tetragonal Ba₈HfSn₇O₂₄ in I4/mmm, tetragonal, gap: G0W0, wavelength: 589, thickness: 500; DFT (r2SCAN); calculated Kane parameter Ep for the transition across the lowest direct bandgap: 0.00 eV
trigonal ZnP₂S₃ in P3, trigonal; r2SCAN+rVV10; calculated Kane parameter Ep for the transition across the lowest direct bandgap: 0.01 eV